{"compound": "gas-phase dissociative ionization e⁻ + Ru(allyl)I(CO)2 → RuI(CO)2⁺ + allyl + 2 e⁻", "method": "B2GP-PLYP-D3(BJ)//ωB97X-D3(BJ)", "remark": "not checked against measurements", "thermochemical onset at 0 K [eV]": 11.03}
{"compound": "α-quartz GeO2", "space_group": "P3121", "system": "substitutional hafnium on the germanium site, lowest-energy configuration for each charge state", "method": "hybrid DFT (HSE06)", "remark": "not checked against measurements", "lowest eigenvalue of the elastic dipole tensor in charge state 0 (positive for lattice expansion) [eV]": 2.0, "intermediate eigenvalue of the elastic dipole tensor in charge state 0 (positive for lattice expansion) [eV]": 4.6, "maximum eigenvalue of the elastic dipole tensor P_ij for q = 0 (positive = expansive) [eV]": 7.5}